Calculated properties

When CH2CCHC* on Co/Si-terminated CoSi2(110) is calculated with rev-vdW-DF2, the net QTAIM charge on the adsorbate is -1.78 e, the change in work function due to adsorption of one adsorbate per 1.21 nm² is -0.21 eV and the top harmonic vibrational frequency of the adsorbed species is 3090 cm-1.
We ran HSE06-D3(BJ)//r²SCAN+rVV10 on the reaction AsH2* + H* → AsH* + H2(g) (elimination from an adsorbed fragment; the group's H leaves with the other site's H) at two bonded surface atoms (Si-AsH2 and Si-H) on otherwise passivated Si(110):H surface (1.25 nm² surface cell) (remark: not checked against measurements; the path's product lies well above the lowest) and found that its energy of reaction including desorption of the gaseous product is 2.08 eV, its reaction energy (to the adsorbed products, before desorption) is 2.04 eV and its ΔE_des (gaseous product) is 0.04 eV.
We ran transition-state theory on r²SCAN+rVV10 on the reaction O-SiH2(NHtBu)* + H2O + H2O → O-SiH2(OH)* + tBuNH2 + H2O (co-reactant's ligand exchange; following O-H* + SiH2(NHtBu)2 → O-SiH2(NHtBu)* + tBuNH2; the grafted Si is bonded to one O of the surface) on SiO2(101) surface (α-cristobalite) bearing 4.9 OH/nm² as single silanols (surface cell area 1.63 nm²) (remark: this method missed its lab check on barriers; a higher saddle may lie on the way; a lower path may exist; the products lie above the transition state) and found that its log10 of the surface reaction rate constant in s⁻¹, starting from the adsorbed state, at 100 °C is 0.1, its log10 of the surface reaction rate constant in s⁻¹, starting from the adsorbed state, at 200 °C is 2.4, its log10 of the surface reaction rate constant in s⁻¹, starting from the adsorbed state, at 300 °C is 4.0 and its log10 of the surface reaction rate constant in s⁻¹, starting from the adsorbed state, at 400 °C is 5.0.
When an O atom (neighbours In at 2.03 Å (which has 5 O), In at 2.05 Å (6 O), In at 2.08 Å (6 O)) in amorphous 3:1:2 indium-gallium-zinc oxide (quenched sample no. 3, free of defects, convolved with a 1 eV broadening function, energies calibrated on the observed peak of ZnO) is calculated with r²SCAN with a full core hole (remark: not checked against measurements; a learned potential made the glass), the oxygen K-edge photoabsorption cross section at peak 1 of 3 is 1.11 Mb, the peak absorption cross section at the oxygen K edge (2nd peak out of 3) is 0.70 Mb and the O K-edge XANES peak cross-section (peak 3 of 3) is 0.37 Mb.